First-principles data

Formula; System; Functional; Remark; Result
NH2-functionalized (101) face of α-cristobalite SiO2 (4.9 groups/nm²); "band of the wag of NH2 bonded to Hf and Si (the higher in wavenumber of 2 such; one mode per cell) at the reacting site after the step N-H* + HfCl4 → N-HfCl3* + HCl, 1.6 nm² supercell"; HSE06-D3(BJ); "not checked against measurements; one of several forms of this termination; the product may have lower forms"; IIR per cell (E ⊥ surface) 41 km/mol
clean Si0.5Ge0.5(001)-2×1; band of the antisymmetric deformation of GeH3 bonded to Si (2 modes per cell) at the reacting site after the step GeH4(g) → GeH3* + H* (at the two atoms of one dimer (bare Si and bare Si)), 2.5 nm² cell; rev-vdW-DF2; "not checked against measurements; the product may have lower forms"; IIR per cell (E ⊥ surface) 1.9 km/mol
pristine Si(001)(2×1); band of the C-H stretch of CH bonded to three Si (one mode per cell) at the reacting site after the step PH3(g) → PH2* + H* (at the two atoms of one dimer (bare Si and bare C)), 2.4 nm² supercell; r2SCAN+rVV10; "not checked against measurements; this method's intensities are noisy on Si and Ge, and weak ones by twofold or more; the product may have lower forms"; IIR per cell (E ⊥ surface) 0.5 km/mol
β-phase Si3N4 (0001) surface with areal densities of 6.0 NH2/nm² and 6.0 NH/nm²; band of the antisymmetric N-H stretch of weakly hydrogen-bonded NH2 bonded to Si (2 modes per cell) at the reacting site after the step N-H* + Hf(MeCp)2Me(OMe) → N-Hf(MeCp)2(OMe)* + CH4, 1.5 nm² supercell; r2SCAN+rVV10; "not checked against measurements; the product may have lower forms"; IIR per cell (E ⊥ surface) 28 km/mol
Ru(0001) with no preadsorbed species; "band of the C-H stretch of CH3 bonded to N (the 2nd highest in wavenumber of 5 such; 4 modes per cell) at the reacting site after the step Hf(NMe2)4 → Hf(NMe2)3* + NMe2*, 1.0 nm² supercell"; r2SCAN+rVV10; "not checked against measurements; the product may have lower forms"; IIR per cell (E ⊥ surface) 41 km/mol
AlN(10-10) surface with each top-layer Al capped by one NH2 and each top-layer N by one H; band of the antisymmetric N-H stretch of weakly hydrogen-bonded NH2 bonded to Al (2 modes per cell) at the reacting site before the step N-H* + SiMe3(NMe2) → N-SiMe3* + HNMe2, 0.9 nm² supercell; r2SCAN+rVV10; not checked against measurements; IIR per cell (E ⊥ surface) 0.7 km/mol
OH-covered monoclinic HfO2(-111) (2.3 terminal OH nm⁻², 2.3 bridging OH nm⁻²); band of the umbrella of CH3 bonded to N (2 modes per cell) at the reacting site after the step O-H* + SiMe2(NMe2)2 → O-SiMe2(NMe2)* + HNMe2, 1.3 nm² supercell; GGA-PBEsol; "not checked against measurements; the product may have lower forms; rough, from few k-points"; in-plane IR intensity per cell (x + y) 4.9 km/mol
hydroxylated α-Al2O3(0001), with 15.3 bridging OH per nm²; "band of the bend of OH bonded to two Al and Hf (the lower in wavenumber of 2 such; 2 modes per cell) at the reacting site after the step O-HfCl3* + H2O → O-HfCl2(OH)* + HCl (earlier: HfCl4 binds at O-H and loses Cl as HCl), 1.4 nm² cell"; GGA-PBEsol; "not checked against measurements; the product may have lower forms; less sure, as it couples to atoms that were held"; IIR per cell (E ⊥ surface) 3.5 km/mol
Ge(100)-(2×1):H,OH (one of each per dimer, OH at the same end of every dimer in a row); "band of the rock of CH3 bonded to C (mixed with the rock of CH2 bonded to C and N; the 3rd highest in wavenumber of 3 such; one mode per cell) at the reacting site after the step O-H* + Hf(NEtMe)4 → O-Hf(NEtMe)3* + HNEtMe, 1.3 nm² supercell"; rev-vdW-DF2; "not checked against measurements; the product may have lower forms"; IIR per cell (E ⊥ surface) 0.1 km/mol
GaN(0001) surface with 75% of the surface Ga sites terminated by OH and 25% by H2O; "band of the torsion of OH bonded to Ga (the 2nd highest in wavenumber of 4 such; 2 modes per cell), 1.0 nm² supercell"; rev-vdW-DF2; "not checked against measurements; the slab has an unscreened polarization field"; IIR per cell (E ⊥ surface) 5.6 km/mol